[r2SCAN+rVV10] monoclinic Cd2InSb5 in C2/m, no. 12: density = 7.05 g/cm^3, ΔE vs. competing phases = 144 meV atom⁻¹, cohesive energy = 2.36 eV/atom, total DOS at the Fermi energy = 0.47 per eV per atom
[r2SCAN+rVV10] orthorhombic Cs2Cu2TiTe4 in C222, no. 21: shear elastic modulus = 17 GPa, tensile modulus = 43 GPa